According to LAK, a (001) film of SrS (about 15 Å thick, with Zn for the outermost Sr) has a calculated band-gap energy of 0.8 eV.
At the HISS+SOC level, a (110) slab of MgTaPt2 intermetallic (P4/mmm) (10.1 Å thick film) shows a calculated band-gap energy of 0.0 eV.
According to PET-MAD-S 1.6+D3(BJ) (machine-learned potential), a free-standing 2D crystal of magnesium bismuth fluoride (MgBi2F12) (P-1) (N = 2 layers) has a cleaving energy of 0.3 J/m².
At the HSE06 level, cesium cobalt oxide (CsCo3O6) (C2/m) shows a total magnetic moment per atom of 0.2 μB/atom.
According to MACE-MPA-0 (machine-learned potential), a neutral O interstitial in SnB2TiO6 (R-3) (40-atom cell, from the pure elements) has a formation enthalpy of -0.4 eV.
According to HSE06, a (100) slab of barium cobalt silicide (BaCoSi2) (Pmmn) (3.9 Å thick film) has a DOS near E_F (about ±0.2 eV) of 0.488 states/eV per atom.
At the LDA level, a Vac_{Mg} (q = 0) center (next to 4 Ag and 10 Mg) in Mg6Ag2Ga intermetallic (P-3m1) (36-atom supercell, elemental reference states) (remark: doubtful: it includes the strain energy of another functional's geometry) shows a formation enthalpy of 0.2 eV.
At the PBEsol level, Cs3Rb2CuBiSb (R3m) shows a hole eff. mass (directional harmonic avg.) of 0.970 m_0, a G_Hill of 6.46 GPa, a Young's modulus E in the Hill approximation of 16.82 GPa, a highest Gamma-point phonon wavenumber of the calculated cell of 224.5 cm^-1, a Cs3Rb2CuSb2–Cs3Rb2CuBi2 mixing energy (R-3m endmembers as reference) of 0.463 meV per atom and an isotropic Poisson ratio (VRH) of 0.303.
According to HSE06, the (110) surface of Zn2SeTe (I-42d) (10.4 Å film) has an IP of 6.0 eV.
According to mTASK, a Vac_{S} (q = 0) center (site 5 of 10) in hafnium zirconium tantalum sulfide (Hf3ZrTaS10) (P3m1) (45 atoms/cell) has a DOS near E_F (about ±0.4 eV) of 0.280 states/eV per atom.
At the PET-OMat-S (machine-learned potential) level, PtNiAl3 intermetallic (P3m1) shows a ΔE_f of -0.8 eV per atom.
At the HSE06 level, the (100) surface of BaCuBiAs (P4/nmm) (10.9 Å film) shows a DOS near E_F (about ±0.2 eV) of 0.483 states/eV per atom.
At the GAM level, V16ON (Cmmm) shows a ΔE_f of -0.3 eV per atom.
According to LDA, the (11-20) surface of KInSbH (R3m) (6.8 Å film) (remark: doubtful: it includes the strain energy of another functional's geometry) has a γ_surf of 0.5 J/m².
According to PBEsol, a Pd_{Ru} center in calcium ruthenium oxide (Ca2Ru2O7) (I41/amd) (1/8 substitution) has a substitution energy of 1.9 eV.
According to HSE12s, the (100) surface of LaPdZnGa2 (I-4m2) (4.3 Å film) has a calculated band-gap energy of 0.0 eV.